Q: What does MS-B86bl give for Lu4AsTe3 (Cmmm)?
A: The near-Fermi-level density of states (DOS, window half-width ≈ 0.2 eV) is 0.383 states/eV per atom.

Q: What does SevenNet-0 (machine-learned potential) give for Co4AgRu5 (P4/mmm, no. 123) (+2% axial strain in the [100] direction)?
A: The energy relative to the unstrained structure is 1.923 meV per atom and the uniaxial stress (+ tensile, − compressive) is 2.388 GPa.

Q: What does DFT-PBEsol give for Mo2WGa3O12 (C2/m, no. 12)?
A: The near-Fermi-level density of states (DOS, window half-width ≈ 0.4 eV) is 0.164 states/eV per atom.

Task: estimate the r2SCAN+D3(BJ) result for Pb4H6Cl10Si4 (P-1, no. 2).
Answer: longest Pb–neighbour distance in the first coordination sphere 1.775 Å

Q: What does DFT-PBEsol give for Ti3TaCo4 (P4/mmm, no. 123)?
A: The average volume per atom is 12.8 Å^3/atom.

Task: estimate the DFT-HSE06 result for MnRhP (P-62m, no. 189).
Answer: ΔHf -0.83 eV atom⁻¹

Task: estimate the DFT-r2SCAN result for WGeO4 (P4/mmm).
Answer: average volume per atom 9.6 Å^3/atom

Task: estimate the DFT-r2SCAN result for InLaGe2O7 (C2/m) (remark: doubtful: it includes the strain energy of another functional's geometry).
Answer: ΔHf -2.36 eV atom⁻¹